Calculated properties

iridium self-diffusion along the Σ9 (221) symmetric grain boundary ([1-10] tilt axis) in fcc iridium; DFT-PBEsol (remark: the same calculation in r2SCAN missed its lab check); Ir monovacancy formation energy 1.61 eV; Ir self-interstitial formation energy 2.92 eV